TiPd8 (space group I4/mmm, tetragonal), neutral N interstitial defect, 27-atom cell by DFT-PBEsol => DOS near E_F (about ±0.4 eV) 0.879 states/eV per atom
Rh3Zn (space group I4/mmm, tetragonal), neutral O interstitial defect, 32-atom cell by DFT-PBEsol => DOS near E_F (about ±0.4 eV) 0.897 states/eV per atom
FeCoHfSi2 (space group I-4m2, tetragonal), Au substituting for Co, 1 in 5 by HISS => DOS near E_F (about ±0.4 eV) 0.239 states/eV per atom
AgCu7 (space group Cmmm, orthorhombic), neutral Ag on the Cu site (site 2 of 3), 32-atom cell by DFT-r2SCAN => DOS near E_F (about ±0.4 eV) 0.276 states/eV per atom
Ni6InSb (space group P4/mmm, tetragonal) by r²SCAN+rVV10 (remark: doubtful: the average over energy may be far from the value at the Fermi level itself, and can even change the other way) => DOS near E_F (about ±0.4 eV) 0.781 states/eV per atom
NiAs-type titanium monoselenide, Re substituting for Ti, 1 in 18 by rev-vdW-DF2 => DOS near E_F (about ±0.4 eV) 0.749 states/eV per atom
PtAu3 (space group Pmm2), Ni substituting for Au (site 1 of 3), 1 in 24 by optPBE-vdW => DOS near E_F (about ±0.4 eV) 0.602 states/eV per atom
ZrIr2Pd (space group P4/mmm, tetragonal), neutral Pd monovacancy, 32-atom cell by DFT-HSE06 => DOS near E_F (about ±0.4 eV) 0.553 states/eV per atom